Simulation summary

Cs2NaTiCl6, (110) film, about 11 Å thick, with I for the outermost Cl by r2SCAN -> maximum local spin moment 0.903 μ_B
HgCuF5 (P-1) by r2SCAN -> maximum local spin moment 1.056 μ_B